Computed values

When tetragonal Dy2O2Te(101) on cubic Si(111) is calculated with r2SCAN+rVV10, the separation work is 1.19 J m-2 and the potential step due to the interface dipole is -1.98 eV.
When a neutral vacant Sb site (VSb) in Pr3Pd6Sb5 (No. 59) (Wyckoff position 2a at (0.25, 0.25, 0.84), Sb-rich limit) is calculated with r2SCAN (remark: ends as Pd on Sb's site, 4.0 Å from a vacancy of Pd), the E_form is 1.93 eV.
We ran r2SCAN with spin–orbit coupling on hole transport in BaAuSe3 (No. 11) (remark: The undoped crystal's own electrons and holes change the coefficient by 10 μV/K or more up to 10²¹ per cm³ at 300 K, up to 10²¹ at 600 K and up to 10²¹ at 900 K, and the second set's often at heavier doping and lower temperature too. Those values, of which some even have their sign reversed, hang on the overlap, and on giving electrons and holes the same relaxation time. r2SCAN can close a real gap. HSE06 gives these bands no gap) and found that its 300 K Seebeck coefficient when doped to 1e+20 carriers per cubic centimeter is 0 μV/K and its 300 K Seebeck coefficient when doped to 1e+21 carriers per cubic centimeter is -3 μV/K.
We ran r2SCAN on Sr3MgIrO6 (No. 167) and found that its theoretical band gap in the presence of spin-orbit coupling is 0.35 eV.
We ran r2SCAN+rVV10 on Hg2InBi5 (No. 8) and found that its 66 component of the elastic stiffness tensor in Voigt notation is 14.9 GPa, its 15 component of the elastic stiffness tensor in Voigt notation is -1.3 GPa, its 25 component of the elastic stiffness tensor in Voigt notation is 0.2 GPa and its 35 component of the elastic stiffness tensor in Voigt notation is -0.1 GPa.
We ran r2SCAN+rVV10 with HSE06 band edges on monolayer Bi2Se3 on Mo(100) (remark: the sheet didn't stay whole; this method failed a lab check: a barrier's change between two contacts, against spectra) and found that its electron Schottky barrier is -0.576 eV.
We ran r2SCAN+rVV10 shifted to the HSE06 gap on C38H20N4O2 (No. 2) and found that its 589 nm refractive index is 1.56.
When the 197Au Mössbauer spectrum of Pd7Cu4Au (P-3m1) is calculated with r2SCAN, the QS(Au) is -0.09 mm/s, the zz component of the Au electric-field-gradient tensor in its principal axis system is -0.81 ×10²¹ V/m² and the Au quadrupolar asymmetry parameter η_Q is 0.00.
When I at the Te position (ITe) in B3 BeTe is calculated with r2SCAN with HSE06 band edges (remark: further charges may be stable), the transition level (+/-) above E_v is 2.60 eV and the transition level (+/-) below E_c is 0.09 eV.
We ran HSE06 with spin–orbit coupling on conduction electrons in Ta2NiSe7 (No. 12) and found that its 900 K Seebeck coefficient when doped to 1e+18 carriers per cubic centimeter is -1 μV/K and its 900 K Seebeck coefficient when doped to 1e+19 carriers per cubic centimeter is -2 μV/K.
When CaCrSiO5 (No. 15) is calculated with r2SCAN+U shifted to the HSE06 gap, the 589 nm refractive index is 5.52.
We ran r2SCAN+U on CsVOF3 (Pbam) (at 300 K) and found that its median phonon mean free path for heat conduction is 2.7 nm and its median lifetime of heat-carrying phonons is 1.4 ps.
When NbP4O12 (No. 15) (at T = 300 K) is calculated with r2SCAN, the lattice thermal conductivity is 2.5 W/m-K, the phonon thermal conductivity of the isotopically pure crystal is 2.5 W/m-K, the lattice thermal conductivity at a grain size of 100 nm is 1.9 W/m-K, the lattice heat diffusivity is 1.3 mm²/s and the anharmonic linewidth/frequency (heat-capacity-weighted, %) is 2.3.
We ran r2SCAN on ZrCoSi (No. 63) (remark: The state that began with all its spins parallel has lost its moments, and lies 4.2 meV per spin above this order in r2SCAN, which is far less than parallel spins do in the model. So its spins don't follow the model, and none of these values can be relied on) and found that its site-averaged Co spin moment (incl. induced contributions) is 0.37 μ_B.
We ran r2SCAN on La2Rh3IrGa4 (No. 115) and found that its Ir NQCC (absolute value) is 180 MHz and its highest nuclear quadrupole resonance frequency of iridium is 90.0 MHz.
When CoP amorphous alloy (atomic ratio Co:P = 89:11) is calculated with r2SCAN (remark: a learned potential made the glass), the E-modulus is 143.437 GPa.
When V2IrN (No. 166) is calculated with r2SCAN, the Ir NQCC (absolute value) is 272 MHz and the highest nuclear quadrupole resonance frequency of iridium is 136 MHz.
When Li2VCl4 (Cmmm) is calculated with r2SCAN with spin–orbit coupling, the magnetic anisotropy energy density is 0.0074 MJ/m³ and the magnetic anisotropy energy (MAE) is 0.0063 meV per magnetic atom.
When an interstitial Mn atom (Mn_i) in polar orthorhombic ZrO2 is calculated with r2SCAN with HSE06 band edges, the acceptor ionization energy (0/-) is 4.21 eV, the acceptor level (0/-) below E_c is 1.28 eV, the double acceptor level (-/2-) above E_v is 4.99 eV and the double acceptor level (-/2-) below E_c is 0.50 eV.
We ran HSE06 on Sm on Cu's site in Cu2GaAlSe4 (I-42m) (remark: further charges may be stable; 4f levels left out) and found that its transition level (2+/0) above E_v is 1.03 eV and its transition level (2+/0) below E_c is 0.34 eV.
When antisite Sb on the Ga sublattice (SbGa) in Ga4SbAs3 (No. 215) is calculated with HSE06 (remark: further charges may be stable), the double donor level (2+/+) above E_v is 0.50 eV, the double donor level (2+/+) below E_c is 0.36 eV, the donor level (+/0) above E_v is 0.72 eV and the donor ionization energy (+/0) is 0.14 eV.
When conduction electrons in W2MoTe4Se2 (No. 156) is calculated with r2SCAN with spin–orbit coupling (remark: The undoped crystal's own electrons and holes change the coefficient by 10 μV/K or more up to 10¹⁸ per cm³ at 300 K, up to 10¹⁹ at 600 K and up to 10²⁰ at 900 K, and the second set's often at heavier doping and lower temperature too. Those values hang on the gap, and on giving electrons and holes the same relaxation time. r2SCAN usually makes a gap too narrow. HSE06 gives these bands a gap of 0.38 eV), the highest power factor normalised by the relaxation time at room temperature is 5.0 ×10¹⁰ W/(m K² s), the highest power factor normalised by the relaxation time at 600 K is 9.2 ×10¹⁰ W/(m K² s) and the highest power factor normalised by the relaxation time at 900 K is 14 ×10¹⁰ W/(m K² s).
When TaCoAu (No. 107) is calculated with r2SCAN, the zz component of the Au electric-field-gradient tensor in its principal axis system is -12.3 ×10²¹ V/m², the Au quadrupolar asymmetry parameter η_Q is 0.09, the Au NQCC (absolute value) is 163 MHz and the highest nuclear quadrupole resonance frequency of gold is 81.6 MHz.
We ran r2SCAN on BaAg2TiO4 (I222) and found that its rms displacement of Ag along the a axis at 298 K is 0.107 Å, its rms displacement u_rms of Ag along [010] at T = 298 K is 0.108 Å, its rms vibrational amplitude of silver in the c direction at 298 K is 0.167 Å, its rms displacement of Ba along the a axis at 298 K is 0.129 Å, its rms displacement u_rms of Ba along [010] at T = 298 K is 0.110 Å and its rms vibrational amplitude of barium in the c direction at 298 K is 0.091 Å.